When 8H-ZnS [P63mc] (+2.4% biaxial strain in the (11-20) plane, other dimensions held) is calculated with PBEsol, the CBM effective mass is 0.16 m_e. In experiments on unstrained ZnS (phase not stated), the electron mass is 0.28 m_e (at Γ).
We ran r2SCAN+D3(BJ) on C12H4F4Cl2Se2 [P-1, No. 2] (remark: doubtful) and found that its CBM effective mass is 5.06 m_e.
When NbLiSe3 [R-3, No. 148] is calculated with PBEsol (remark: doubtful: the gap is so narrow that the bands may be inverted), the CBM effective mass is 0.59 m_e.
When Cd2Pb2S3Se [Pmm2, No. 25] is calculated with TASK, the CBM effective mass is 0.40 m_e.
When Ca2SeF2 [P-3m1, No. 164] (on the lattice of Ca2SF2) is calculated with HSE06, the CBM effective mass is 0.59 m_e.
We ran PBEsol on CoNaCs2C6N6 [Fm-3m, No. 225] (+1.2% biaxial strain in the (001) plane) (remark: doubtful) and found that its CBM effective mass is 6.13 m_e.
We ran LDA on Ag2BaC2O6 [P-3, No. 147] (on the lattice of PbAg2C2O6) and found that its CBM effective mass is 0.75 m_e.
We ran PBEsol+D3 on GaIn3Ba2O8 [P3, No. 143] and found that its CBM effective mass is 0.29 m_e.
When InS [P63/mmc] (at 2 GPa) is calculated with GLLB-SC, the CBM effective mass is 0.18 m_e. Experiment gives InS (orthorhombic, Pnnm) at ambient pressure an electron mass of 0.4 m_e.
When C5H8F4N2O [C2/c] (-0.75% biaxial strain in the (001) plane) is calculated with r2SCAN+D3(BJ) (remark: doubtful), the CBM effective mass is 2.84 m_e.
When CuAuBrI [P3m1, No. 156] is calculated with r2SCAN, the CBM effective mass is 0.12 m_e.
We ran mBJ on ZrAl2BaO6 [P4/mmm, No. 123] and found that its CBM effective mass is 0.82 m_e.
When LiNbFeSn [F-43m] is calculated with PBEsol, the CBM effective mass is 0.41 m_e.
We ran PBEsol on Ba2Al2O5 [P4/mmm] (on the lattice of Ba2Sc2O5) and found that its CBM effective mass is 0.30 m_e.
When AlIn2PAs2 [Pm, No. 6] (+2% uniaxial strain along [001], other dimensions held) is calculated with r2SCAN, the CBM effective mass is 0.06 m_e.
We ran r2SCAN on Mg3TeSe2 [Immm, No. 71] (remark: doubtful) and found that its CBM effective mass is 0.28 m_e.
We ran r2SCAN on Ti4Bi2NaTlO12 [Amm2, No. 38] (remark: doubtful) and found that its CBM effective mass is 0.72 m_e.
When NaGaGeSe4 [I-4] is calculated with PBEsol, the CBM effective mass is 0.60 m_e.
When ordered Mg0.5Cd0.5S [P3m1, No. 156] (+2% biaxial strain in the (10-10) plane, other dimensions held) is calculated with GLLB-SC, the CBM effective mass is 0.24 m_e.
We ran optB88-vdW on Be3N2 [P63/mmc] (+1.5% biaxial strain in the (0001) plane) and found that its CBM effective mass is 0.36 m_e.
We ran PBEsol+U on lanthanum copper oxysulfide [P4/nmm, No. 129] (on the lattice of LaCuOSe) and found that its CBM effective mass is 0.43 m_e.
When Sc3AsS3 [Cm, No. 8] is calculated with v2-sregTM (remark: doubtful), the CBM effective mass is 3.09 m_e.
When Hg3GeO4 [P1] is calculated with rev-vdW-DF2, the CBM effective mass is 0.60 m_e.
We ran PBEsol on Be3MgGe4P8 [C2, No. 5] (-2.25% biaxial strain in the (001) plane) and found that its CBM effective mass is 0.36 m_e.
When bismuth indate [Pna2_1, No. 33] (-1.6% uniaxial strain along [010]) is calculated with r2SCAN (remark: doubtful), the CBM effective mass is 0.88 m_e.
We ran PBEsol on RhLiCs2F6 [P-3m1, No. 164] (+2% uniaxial strain along [11-20]) (remark: doubtful) and found that its CBM effective mass is 7.12 m_e.
When Ca2AuO2Cl [R-3m] is calculated with MS0, the CBM effective mass is 0.53 m_e.
We ran GLLB-SC on ullmannite-type BiIrSe (-1.6% uniaxial strain along [111]) and found that its CBM effective mass is 0.24 m_e.
We ran r2SCAN+D3(BJ) on RbCdCl2Br [P4/mmm] (-1% uniaxial strain along [001]) and found that its CBM effective mass is 0.25 m_e.
When ordered Sc0.2Al0.8N [Immm, No. 71] (-3.6% biaxial strain in the (001) plane, other dimensions held) is calculated with LAK, the CBM effective mass is 0.52 m_e.
We ran r2SCAN+D3(BJ) on Al2Mg2Se5 [P-3m1, No. 164] (at 2 GPa) and found that its CBM effective mass is 0.39 m_e.
When C3H3BrN2O3 [P2_1/m, No. 11] is calculated with LDA, the CBM effective mass is 4.58 m_e.